DFT results

At the r2SCAN with HSE06 band edges level, Rh on Li's site in ferroelectric LiNbO3 (R3c) (with the pure elements as reservoirs) (remark: not checked against measurements) shows a formation energy (EF = Eg/2) of 2.53 eV and a ground-state defect charge for EF − EV = Eg/2 of 2 e.
At the HSE06 level, an interstitial Ar atom in rhombohedral YOF (#166) (atoms exchanged with reservoirs of the pure elements) (remark: a lower state may be missing; not checked against measurements) shows a formation energy (EF = Eg/2) of 4.86 eV, a ground-state defect charge for EF − EV = Eg/2 of 0.00 e, a formation energy (charge +1, Fermi level at VBM) of 4.29 eV, a formation energy (charge 0, Fermi level at VBM) of 4.86 eV and a formation energy (charge -2, Fermi level at VBM) of 17.77 eV.
At the HSE06 level, an interstitial Mg atom in ordered Ga0.5Al0.5Sb (#115) (ordered alloy, elemental reference states for all atomic chemical potentials) (remark: a lower state may be missing; the guest may have taken a host atom's site; not checked against measurements) shows a formation energy (EF = Eg/2) of 1.06 eV, a ground-state defect charge for EF − EV = Eg/2 of 0.00 e and a formation energy (charge 0, Fermi level at VBM) of 1.06 eV.
At the rev-vdW-DF2 with HSE06 band edges level, N on Se's site in MgZn7Se8 (F-43m) (an ordered alloy, on the 16e site with 3 Zn + 1 Mg neighbours at a mean 2.47 Å, with the pure elements as reservoirs) (remark: not checked against measurements) shows a formation energy (EF = Eg/2) of 1.86 eV and a ground-state defect charge for EF − EV = Eg/2 of -1 e.
At the HSE06 level, a Se atom occupying a S lattice site in rock-salt PbS (atoms exchanged with reservoirs of the pure elements) (remark: not checked against measurements) shows a formation energy (EF = Eg/2) of 0.00 eV, a ground-state defect charge for EF − EV = Eg/2 of 0.00 e and a formation energy (charge 0, Fermi level at VBM) of 0.00 eV.
According to rev-vdW-DF2 with HSE06 band edges, Sn on Te's site in rhombohedral Bi2Te3 (R-3m) (on the 6c site with 3 Bi + 2 Te neighbours at a mean 3.36 Å, with the pure elements as reservoirs) (remark: not checked against measurements) has a formation energy (EF = Eg/2) of 1.18 eV and a ground-state defect charge for EF − EV = Eg/2 of -1 e.
According to rev-vdW-DF2 with HSE06 band edges, an interstitial Na atom in stibnite (Sb2S3) (atoms exchanged with reservoirs of the pure elements) (remark: a lower state may be missing; not checked against measurements) has a formation energy (EF = Eg/2) of -0.96 eV and a ground-state defect charge for EF − EV = Eg/2 of 1 e.
According to rev-vdW-DF2 with HSE06 band edges, a Ni atom occupying a Mg lattice site in ordered Mg0.5Zn0.5O (#26) (ordered alloy, elemental reference states for all atomic chemical potentials) (remark: not checked against measurements) has a formation energy (EF = Eg/2) of 4.59 eV and a ground-state defect charge for EF − EV = Eg/2 of 1 e.
At the rev-vdW-DF2 with HSE06 band edges level, a Co atom occupying an Al lattice site in rhombohedral AlLaO3 (atoms exchanged with reservoirs of the pure elements) (remark: not checked against measurements) shows a formation energy (EF = Eg/2) of 5.33 eV and a ground-state defect charge for EF − EV = Eg/2 of 0.00 e.
At the rev-vdW-DF2 with HSE06 band edges level, a Hf atom occupying a Mg lattice site in ordered Mg0.25Zn0.75Se (#215) (ordered alloy, elemental reference states for all atomic chemical potentials) (remark: not checked against measurements) shows a formation energy (EF = Eg/2) of 1.10 eV and a ground-state defect charge for EF − EV = Eg/2 of 2 e.
At the rev-vdW-DF2 with HSE06 band edges level, an interstitial Mn atom in ordered InAs0.25P0.75 (#215) (ordered alloy, elemental reference states for all atomic chemical potentials) (remark: a lower state may be missing; not checked against measurements) shows a formation energy (EF = Eg/2) of 1.09 eV and a ground-state defect charge for EF − EV = Eg/2 of 2 e.
According to HSE06, an Ag atom occupying an Al lattice site in ordered Sc0.125Al0.875N (#8) (ordered-alloy cell, site 2a, N coordination number 4, mean distance to these N atoms 1.91 Å, with elemental reference states as the atomic chemical potentials) (remark: not checked against measurements) has a formation energy (EF = Eg/2) of 6.55 eV, a ground-state defect charge for EF − EV = Eg/2 of -2 e, a formation energy (charge +4, Fermi level at VBM) of 6.41 eV, a formation energy (charge +3, Fermi level at VBM) of 6.71 eV, a formation energy (charge +1, Fermi level at VBM) of 7.33 eV and a formation energy (charge 0, Fermi level at VBM) of 8.12 eV.
According to r2SCAN with HSE06 band edges, a Ca atom occupying a Zn lattice site in zinc-blende ZnSe (atoms exchanged with reservoirs of the pure elements) (remark: not checked against measurements) has a formation energy (EF = Eg/2) of -1.61 eV and a ground-state defect charge for EF − EV = Eg/2 of 0.00 e.
At the r2SCAN with HSE06 band edges level, interstitial Ar in InAlP2 (P-4m2) (with the pure elements as reservoirs) (remark: a lower state may be missing; not checked against measurements) shows a formation energy (EF = Eg/2) of 4.71 eV and a ground-state defect charge for EF − EV = Eg/2 of 0.00 e.
At the HSE06 level, Sn on Bi's site in BiSbTe3 (P2/m) (an ordered alloy, with the pure elements as reservoirs) (remark: an unsure finite-size correction; not checked against measurements) shows a formation energy (EF = Eg/2) of -0.01 eV, a ground-state defect charge for EF − EV = Eg/2 of -1 e and a formation energy (charge -1, Fermi level at VBM) of 0.31 eV.
At the rev-vdW-DF2 with HSE06 band edges level, a Sb atom occupying an Al lattice site in luzonite Ga0.75Al0.25As (#215) (ordered alloy, elemental reference states for all atomic chemical potentials) (remark: not checked against measurements) shows a formation energy (EF = Eg/2) of 2.78 eV and a ground-state defect charge for EF − EV = Eg/2 of 1 e.